Calculated properties

According to ωB97M-V//ωB97X-D3(BJ), the gas-phase dissociative ionization e⁻ + CrO2H(NMe2) → CrO2H + NMe2⁺ (rearranged) + 2 e⁻ (remark: not checked against measurements; unsure, as CCSD(T) disagrees; the double hybrid and the other functionals disagree) has a thermochemical threshold at 0 K of 8.83 eV.
According to B2GP-PLYP-D3(BJ)//ωB97X-D3(BJ), the gas-phase dissociative ionization e⁻ + Ni(CO)2(NCMe) → Ni(CO)(NCMe)⁺ + CO + 2 e⁻ (NCMe: acetonitrile) (remark: not checked against measurements) has a thermochemical threshold at 0 K of 9.02 eV.
At the B2GP-PLYP-D3(BJ)//ωB97X-D3(BJ) level, the gas-phase dissociative ionization e⁻ + Zr(NCO)(NMe2)3 → Zr(NMe2)3⁺ + NCO + 2 e⁻ (remark: not checked against measurements) shows a thermochemical threshold at 0 K of 10.73 eV.
At the CCSD(T)//ωB97X-D3(BJ) level, the gas-phase dissociative ionization e⁻ + SeMe(OtBu) → SeMe⁺ + OtBu + 2 e⁻ (remark: not checked against measurements) shows a thermochemical threshold at 0 K of 11.25 eV.
According to CCSD(T)//ωB97X-D3(BJ), the gas-phase ion-pair formation e⁻ + SeH(NEt2) → Se(NEt2)⁺ + H⁻ + e⁻ (remark: not checked against measurements) has a thermochemical threshold at 0 K of 9.40 eV.
At the PBE0-D3(BJ)//ωB97X-D3(BJ) level, the gas-phase ion-pair formation e⁻ + AlCl2(hmds) → AlCl2⁻ + hmds⁺ (rearranged) + e⁻ (hmds: bis(trimethylsilyl)amido) (remark: not checked against measurements) shows a thermochemical threshold at 0 K of 8.09 eV.
According to r²SCAN-D4//ωB97X-D3(BJ), the gas-phase dissociative electron attachment e⁻ + NbF4(OtBu) → NbF3(OtBu)⁻ + F (remark: not checked against measurements) has a thermochemical threshold at 0 K of 4.65 eV.
According to r²SCAN-D4//ωB97X-D3(BJ), the gas-phase dissociative ionization e⁻ + BMe2(dmp) → BMe(dmp)⁺ + CH3 + 2 e⁻ (dmp: 3-dimethylaminopropyl) (remark: not checked against measurements) has a thermochemical threshold at 0 K of 7.91 eV.
According to CCSD(T)//ωB97X-D3(BJ), the reaction Fe(O2CH)2(g) + e⁻ → Fe(O2CH)⁺(g) + O2CH(g) + 2e⁻ (remark: not checked against measurements) has a thermochemical threshold at 0 K of 12.59 eV.
According to CCSD(T)//ωB97X-D3(BJ), electron-impact ion-pair formation from gas-phase TiF4(OH2) giving TiF3(OH2)⁺ and F⁻ (remark: not checked against measurements; some of this molecule's thresholds have a large triples correction) has a thermochemical threshold at 0 K of 9.67 eV.
At the r²SCAN-D4//ωB97X-D3(BJ) level, the gas-phase dissociative ionization e⁻ + W(CO)4(NCMe) → W(CO)4 + MeCN⁺ + 2 e⁻ (NCMe: acetonitrile) (remark: not checked against measurements) shows a thermochemical threshold at 0 K of 13.39 eV.
At the PBE0-D3(BJ)//ωB97X-D3(BJ) level, the gas-phase dissociative ionization e⁻ + La(NH2)(OiPr)2 → La(NH2)(OiPr)⁺ + OiPr + 2 e⁻ (remark: not checked against measurements) shows a thermochemical threshold at 0 K of 9.30 eV.
At the CCSD(T)//ωB97X-D3(BJ) level, the gas-phase dissociative ionization e⁻ + InCl2(NEtMe) → InCl2 + NEtMe⁺ (rearranged) + 2 e⁻ (remark: not checked against measurements) shows a thermochemical threshold at 0 K of 7.71 eV.
According to CCSD(T)//ωB97X-D3(BJ), the gas-phase dissociative electron attachment e⁻ + SnCl2(NMe3) → SnCl(NMe3) + Cl⁻ (remark: not checked against measurements) has a thermochemical threshold at 0 K of 0.64 eV.
At the B2GP-PLYP-D3(BJ)//ωB97X-D3(BJ) level, the gas-phase dissociative ionization e⁻ + AlMe2(NC4H8) → AlMe(NC4H8)⁺ + CH3 + 2 e⁻ (ligand: pyrrolidino) (remark: not checked against measurements) shows a thermochemical threshold at 0 K of 9.57 eV.
According to ωB97M-V//ωB97X-D3(BJ), the gas-phase dissociative ionization e⁻ + La(iPr-fmd)3 → La(iPr-fmd)2 + iPr-fmd⁺ (rearranged) + 2 e⁻ (iPr-fmd: N,N'-diisopropylformamidinato) (remark: not checked against measurements) has a thermochemical threshold at 0 K of 10.74 eV.